First-principles data

Pb2LaCu3O7 (Pmmm, No. 47), (001) slab by r2SCAN meta-GGA (remark: perhaps lowered by a distortion) => specific surface energy 0.56 J m⁻²
LaTiN2 (Pmmn, No. 59) by r2SCAN meta-GGA => mean atomic volume 14.0 Å³ per atom